{"formula": "SrSe3 (strontium selenide)", "sg": "Pc", "xc": "rev-vdW-DF2", "electron effective mass m* [m0]": 0.14}
{"formula": "Mg-Hf-Ir-Zn compound MgHfIrZn", "sg": "F-43m", "case": "lattice parameters set to MgTiIrZn values", "xc": "r2SCAN meta-GGA", "DOS within ~0.2 eV of E_F [states/eV per atom]": 0.490, "mean Fermi velocity ⟨v_F⟩ [10⁵ m/s]": 5.220, "Drude plasma energy ħω_p averaged over directions [eV]": 4.970, "⟨ρλ⟩ (orientational average) [10⁻¹⁶ Ω m²]": 10.87}
{"formula": "InCaSiH", "sg": "P3m1", "xc": "DFT (PBEsol)", "remark": "without LO-TO splitting", "highest Γ-point phonon frequency [cm⁻¹]": 1113}
{"formula": "ZrVC", "sg": "C2/m", "xc": "DFT (PBEsol)", "DOS within ~0.2 eV of E_F [states/eV per atom]": 0.727, "arithmetic mean of the Voigt and Reuss shear moduli [GPa]": 67.31, "polycrystalline Young's modulus (Hill) [GPa]": 177.7, "Drude plasma energy ħω_p averaged over directions [eV]": 3.269, "⟨ρλ⟩ (orientational average) [10⁻¹⁶ Ω m²]": 12.88, "ν_H": 0.320}